Crystal	Functional	Grafting energy [eV per site]
Si(111) terminated with 2/3 H and 1/3 As	PBEsol	-0.155
CH3/Cl/H-functionalized Si(111) (1/3 coverage each, ε = +2.5%)	PBEsol	-0.142